transition-state theory on rev-vdW-DF2//r2SCAN+rVV10 run on bare Mo(110), Mo(CO)6 adsorbed on a full inhibitor layer of benzenethiol (bound by PhSH → C6H5* + S* + ½ H2; 2.0 per nm²), less one molecule per cell,, 1.54 nm² cell (remark: not checked against measurements; the adsorbed molecule has taken so much charge that it has all but reacted; with estimated vibrations) finished: Arrhenius activation energy of molecular desorption (250 °C) = 4.62 eV, log10 of the rate constant of molecular desorption in s⁻¹ (150 °C) = -34.6, log10 of the rate constant of molecular desorption in s⁻¹ (250 °C) = -24.0, log10 of the rate constant of molecular desorption in s⁻¹ (350 °C) = -16.9
ωB97M-V/SMD//B3LYP-D4 run on third TS of H2F3⁻-induced Si–N bond scission in aqueous Si(OH)3-N(SiH3)2 (a molecular model of silicon nitride), 3 further explicit waters, etchant at 1 mol/L, associative path; at this point: Si-N breaks finished: Si-N Wiberg bond order (bond to the leaving group) = 0.22, intrinsic atomic orbital charge on the central Si = 1.92 e, intrinsic atomic orbital charge on the leaving N = -1.13 e
r2SCAN meta-GGA run on sapphire (Al2O3), Al-site Zn (Zn_Al), lowest-energy configuration for each charge state (remark: not checked against measurements) finished: transition level above valence band (+1/0) = 0.24 eV, pressure coefficient of the transition level's height above the valence band (+1/0) = 0 meV/GPa, pressure coefficient of the transition level's depth below the conduction band (+1/0) = 50 meV/GPa
r2SCAN meta-GGA run on indium gallium oxide (amorphous, 1 In per 2 Ga), Ga atom (bonded to 5 O; 2.49 Å from the defect) at interstitial H (charge +1; as a hydroxyl; nearest metals Ga at 2.5 Å, Ga at 2.6 Å, In at 2.7 Å, Ga at 2.7 Å and In at 2.9 Å) (remark: such values missed their lab check; a learned potential made the glass; includes a lasting rearrangement of the glass) finished: quadrupole coupling C_Q of ⁷¹Ga = 18.6 MHz, field-gradient asymmetry η = 0.54